Computed values

compound  functional  remark  result
non-crystalline silicon aluminum oxynitride (Al/(Si+Al) = 0.21, N/(N+O) = 0.7)  r2SCAN+rVV10  a learned potential made the glass  average Born dynamical charge of aluminum 2.81 e; average Born dynamical charge of nitrogen -2.33 e; average Born dynamical charge of oxygen -2.00 e; average Born dynamical charge of silicon 3.22 e
non-crystalline Ge₀.₂₃Te₀.₄₈Se₀.₂₉  r2SCAN+rVV10  a learned potential made the glass  harmonic phonon specific heat at 500 K 0.244 kJ/(kg K); harmonic phonon specific heat at 600 K 0.245 kJ/(kg K)